{"formula": "formation of HN(CH3)2* and Ti(NH)* from Ti(N(CH3)2)(NH)* and H* on the N/Ti-terminated (100) facet of TiN", "xc": "rev-vdW-DF2", "remark": "the saddle is only one stage's, and another may be higher; DFT didn't follow the whole path", "Ti–N distance in the transition state, breaking bond [Å]": 3.61, "length of the forming N-H bond in the transition state [Å]": 1.02, "TS imaginary mode frequency with a frozen slab (absolute value) [cm-1]": 62, "Bader charge on the adsorbate in the transition state (net) [e]": 0.01, "change in forward activation energy on including zero-point energy [eV]": 0.12}